DFT results

Pd3Se4 (space group No. 227) by DFT (r2SCAN) → net spin moment 0.00 μ_B/atom
Zr16Mn3CoCa12O48 (space group No. 1) by DFT (r2SCAN) (remark: the magnetic order is undecided) → maximum on-site magnetic moment 4.18 μB, spontaneous magnetization 0.09 T, E(lowest non-FM order) − E(FM) -3 meV per magnetic atom
NiV2O6 (space group C2/m), (11-2) surface by r2SCAN+U+rVV10 → surface energy σ 1.15 J/m²
TiRh2Zn (space group Fm-3m) by DFT (r2SCAN) → modulus of rigidity 97 GPa, elastic modulus (E) 253 GPa
Be2GeSiP4 (space group No. 121), (102) surface plane by r2SCAN+rVV10 → E_vac − E_VBM 5.72 eV
Ga2Pd2Pr (space group No. 129) by DFT (r2SCAN) → average volume per atom 19.2 Å^3/atom
ordered CoGe0.25Si1.75 (space group No. 215) by DFT (r2SCAN) → net spin moment 0.00 μ_B/atom
Ti3Mg5O8 (space group No. 187), (10-11) surface plane by DFT (r2SCAN) (remark: may be polar) → surface energy σ 1.58 J/m²
In2Pd2Rh3Li3 (space group No. 166) by DFT (r2SCAN) → formation energy per atom -0.39 eV per atom
Co11Fe7 (space group No. 123) by DFT (r2SCAN) → density 8.48 g/cm^3, energy above the lowest-energy combination of other phases 2 meV atom⁻¹, cohesion energy 4.87 eV per atom, Fermi-level density of states 0.45 per eV per atom
NiPr2O4 (space group No. 64) by r2SCAN+U → formation energy per atom -2.94 eV per atom
Ni7Y3B2 (space group No. 65) by DFT (r2SCAN) → density 7.18 g/cm^3, cohesion energy 5.15 eV per atom, Fermi-level density of states 0.531 per eV per atom
Be9Zn3As4Te6 (space group C222), gap: HSE06, wavelength: 589, thickness: 500 by an independent-particle absorption spectrum (r2SCAN, shifted to HSE06's gap) → calculated absorption onset relative to the band gap 0.56 eV, n at 589 nm 3.20, birefringence Δn at 589 nm 0.090
Al16Pd7Sc6 (space group No. 160) by DFT (r2SCAN) → incompressibility 117 GPa
LiTeO3 (space group R3) by r2SCAN+rVV10 → net spin moment 0.00 μ_B/atom
KSrYB2O6 (space group No. 160) by hybrid DFT (HSE06) → average volume per atom 13.2 Å^3/atom
Y2S3 (space group No. 70), (013) surface plane by r2SCAN+rVV10 → surface energy σ 0.69 J/m²
Ag2RbI3 (space group No. 62) by r2SCAN+rVV10 → net spin moment 0.00 μ_B/atom
Cd6Cs4S9 (space group No. 1) by G₀W₀@r2SCAN (with r2SCAN's spin-orbit coupling added) → calculated direct bandgap E_g,dir (G0W0 with SOC) 3.35 eV, calculated G₀W₀+SOC gap difference E_g(direct) − E_g(fundamental) 0.01 eV
Al19Zn20As18P3S20 (space group No. 8) by r2SCANh → calculated bandgap 1.67 eV
MgCaTeSe (space group No. 11) by DD-RSH-CAM with spin-orbit coupling → calculated energy by which the lowest direct gap exceeds the band gap with the DD-RSH-CAM functional 0.02 eV
Ni2NaGe2 (space group No. 121), (001) surface plane, spin polarisation off by DFT (r2SCAN) → surface energy σ 0.97 J/m²
Li2BiSbO6 (space group P2221) by DFT (r2SCAN) → formation energy per atom -1.59 eV per atom
Sn6GaCa7KTe7O42 (space group No. 143) by r2SCAN+rVV10 → modulus of rigidity 50 GPa, elastic modulus (E) 130 GPa